{"compound": "gaseous MnH(CO)2⁺", "system": "sextet, cation of: dicarbonylhydridomanganese", "method": "ωB97X-D3(BJ)", "Mn-H distance [Å]": 1.623, "Mn-C distance (center to ligand) [Å]": 2.334, "C-Mn-C angle [degrees]": 104, "C-Mn-H angle [degrees]": 128}